Computed values

crystal  space group  method  Wulff shape elongation  particle flatness (Wulff model)  mean specific surface energy of the Wulff polyhedron [J m-2]  formation energy of a 5 nm nanoparticle [eV atom⁻¹]  Wulff crystal sphericity
BaYB12  P4/mmm, no. 123  r2SCAN+rVV10  1  1  2.02  -0.325  0.89